Calculated properties

HSE12s gives Ru3Sc3BP2 in P-62m, No. 189 a density of states within about 0.2 eV of the Fermi energy of 0.120 states/eV per atom.
DFT (PBEsol) predicts that the (100) surface of AlTiLaGe2 in I-4m2, No. 119 (8.1 Å thick layer) has a specific surface energy of 1.51 J/m^2.
DFT (PBEsol) predicts that InAl5P2As4 in P1 (remark: doubtful) has an average electron effective mass of 0.32 mₑ.
HSE06 hybrid DFT predicts that the (11-20) surface of In4NP3 in P3m1 (10.0 Å film) has a CBM depth below vacuum of 4.32 eV.
WC gives ordered Hf0.5Ti0.5Ni4 in P4/m, No. 83 a density of states within about 0.4 eV of the Fermi energy of 1.196 states/eV per atom.
PBEsol+U+D3(BJ) gives the neutral Cu self-interstitial in CuMgNaF6 in P312, No. 149 (simulation box of 27 atoms) (remark: doubtful) a net spin magnetisation per cell of 1 μB and a largest local magnetic moment (spin contribution) of 1.013 μB.
DFT-LDA gives a Ga atom occupying an In lattice site in spinel In2CdO4 in Fd-3m, No. 227 (25% Ga-doped) a calculated widest band gap in the vicinity of the Fermi level of 1.012 eV and a calculated HOMO-LUMO energy gap ΔEHL of 1.012 eV.
HSE06 hybrid DFT gives ordered Rb0.5K0.5AuS in Amm2, No. 38 a calculated widest band gap in the vicinity of the Fermi level of 2.967 eV and a calculated HOMO-LUMO energy gap ΔEHL of 2.967 eV.
vdW-DF3-opt2 predicts that GaNi2Mg3 in Fd-3m, No. 227 has a density of states within about 0.4 eV of the Fermi energy of 0.455 states/eV per atom.
HSE06 hybrid DFT predicts that Cs2H4AsPO8 in C2 has an energy relative to the composition-weighted average of CsH2PO4 and CsH2AsO4 in their Fdd2 forms of 0.687 meV atom⁻¹.
PBEsol+D3 gives a neutral Sb vacancy defect in Al7As5Sb2 in I-4m2, No. 119 (28-atom host supercell, chemical potentials taken from the elemental phases) (remark: doubtful: it includes the strain energy of another functional's geometry) a formation energy of 3.34 eV.
HSE06 hybrid DFT predicts that Y substituting for Sr in SrMgPt2Zn in I-4m2 (1 in 5) has a substitutional energy of -0.62 eV.
HSE06 hybrid DFT gives a Hg atom occupying a Cd lattice site (site 4 of 7) in Cd7S6Se in P1, No. 1 (1 of 14 replaced) a calculated widest band gap in the vicinity of the Fermi level of 1.827 eV and a calculated HOMO-LUMO energy gap ΔEHL of 1.827 eV.
r2SCAN+D3(BJ) gives a two-dimensional (2D) nanosheet of Mg2SeI2 in R-3m, No. 166 (thickness of 2 layers) an ionisation energy of 6.42 eV.
DFT (PBEsol) gives AlCu2Co2 in I4/mmm, No. 139 a lowest zone-center optical phonon frequency (negative if imaginary) of 170.9 cm^-1.
MACE-MPA-0 (machine-learned potential) predicts that Zn4Hg2S2TeSe3 in Cm, No. 8 has a bulk elastic modulus of 47 GPa.